DFT results

[r2SCAN meta-GGA] InPdCu2 (No. 216): formation energy from the elements = -0.19 eV/atom
[r2SCAN+U+rVV10] Cr2Cs3Cl9 (No. 194): formation energy from the elements = -1.89 eV/atom
[r2SCAN+rVV10] FrPd2S3 (R-3m): formation energy from the elements = -0.73 eV/atom
[r2SCAN meta-GGA] Al5NbTi6 (No. 65): formation energy from the elements = -0.36 eV/atom
[r2SCAN+U] CoZnMg30O32 (No. 123): formation energy from the elements = -2.95 eV/atom
[r2SCAN meta-GGA] MoW2V3 (No. 65): formation energy from the elements = -0.08 eV/atom
[r2SCAN meta-GGA] Ir5Ni4Ta4 (No. 87): formation energy from the elements = -0.50 eV/atom
[r2SCAN+rVV10] Na3Ho2SbSe6 (C2/m): formation energy from the elements = -1.57 eV/atom
[r2SCAN meta-GGA] K2SiN2 (No. 72): formation energy from the elements = -0.71 eV/atom
[r2SCAN meta-GGA] In2Cd2PtRhLi2 (No. 115): formation energy from the elements = -0.48 eV/atom
[r2SCAN+rVV10] AcPbLiS3 (No. 11): formation energy from the elements = -1.61 eV/atom
[r2SCAN+rVV10] Bi3Se2S2Cl (C2/m): formation energy from the elements = -0.56 eV/atom
[r2SCAN+rVV10] C18H17NO3S (P-1): formation energy from the elements = -0.13 eV/atom
[r2SCAN meta-GGA] In3CoSc4 (No. 123): formation energy from the elements = -0.51 eV/atom
[r2SCAN meta-GGA] TmP5 (P21/m): formation energy from the elements = -0.64 eV/atom
[r2SCAN meta-GGA] V3RhS6 (No. 2): formation energy from the elements = -1.04 eV/atom
[r2SCAN meta-GGA] Pb2LiNa3O6 (No. 12): formation energy from the elements = -1.52 eV/atom
[r2SCAN meta-GGA] CoFeTa (No. 74): formation energy from the elements = -0.09 eV/atom
[r2SCAN meta-GGA] Na2B2Se7 (No. 15): formation energy from the elements = -0.51 eV/atom
[r2SCAN meta-GGA] RuNaRbO4 (No. 11): formation energy from the elements = -1.41 eV/atom
[r2SCAN meta-GGA] Mo4CuGd2KO16 (No. 15): formation energy from the elements = -2.47 eV/atom
[r2SCAN meta-GGA] NiSrAs (No. 109): formation energy from the elements = -0.84 eV/atom
[r2SCAN meta-GGA] Mn3B2 (No. 127): formation energy from the elements = -0.30 eV/atom
[r2SCAN meta-GGA] Cd2ClF3 (No. 63): formation energy from the elements = -2.16 eV/atom
[r2SCAN meta-GGA] SnCu5Ce (No. 62): formation energy from the elements = -0.24 eV/atom
[r2SCAN meta-GGA] Ga3La2Ge2 (No. 12): formation energy from the elements = -0.69 eV/atom
[r2SCAN meta-GGA] B4C (No. 1): formation energy from the elements = -0.02 eV/atom; vs observed: B4C (R-3m): formation enthalpy = -73.6 kJ/mol, or -0.153 eV/atom
[r2SCAN+rVV10] ordered TiTe1.5Se0.5 (No. 6): formation energy from the elements = -0.95 eV/atom
[r2SCAN meta-GGA] AuCuSe3S (No. 11): formation energy from the elements = -0.11 eV/atom
[r2SCAN+U+rVV10] MnNaRb2I6 (No. 166): formation energy from the elements = -1.15 eV/atom
[r2SCAN+rVV10] AlCl2F (No. 71): formation energy from the elements = -2.52 eV/atom
[r2SCAN+rVV10] C30H44N2O4 (No. 2): formation energy from the elements = -0.19 eV/atom